transition-state theory on r²SCAN+rVV10 predicts that the reaction O-H* + HfCl4 → O-HfCl3* + HCl at a full inhibitor layer of pivalic acid (bound by tBuCOOH + OH* → C5H9O2* + H2O; 3.3 per nm²) on amorphous HfO2 film surface with an areal OH density of 6.7/nm² (10 Pa gas pressure, 1.19 nm² cell) (remark: not checked against measurements; one patch of a glass that a learned potential made; the inhibitors move aside, over an unknown barrier; with estimated vibrations) has an EA (Arrhenius) for volatile product desorption at 250 °C of 0.72 eV, a lg(A/s⁻¹), desorption of the gaseous product, T = 250 °C of 14.2 and a log10 of the first-order rate constant for desorption of the gaseous product in s⁻¹ at 250 °C of 7.3.
transition-state theory on rev-vdW-DF2//r²SCAN+rVV10 gives the reaction O-H* + Ni(dmap)2 → O-Ni(dmap)* + Hdmap (Ni(dmap)2 = bis(1-dimethylamino-2-propoxo)nickel) on amorphous SiO2 film surface with an areal OH density of 4.1/nm² (10 Pa gas pressure, 1.45 nm² cell) (remark: not checked against measurements; one patch of a glass that a learned potential made; the slab has a lower form; with estimated vibrations) an EA (Arrhenius) for volatile product desorption at 250 °C of 1.02 eV and a log10 of the first-order rate constant for desorption of the gaseous product in s⁻¹ at 250 °C of 10.1.